DFT results

According to DFT-r2SCAN, a neutral Au vacancy in Au₄Pt (I4/m) (calculated in a cell of 30 atoms) has an electronic density of states near the Fermi level (within about 0.4 eV) of 0.347 states/eV per atom.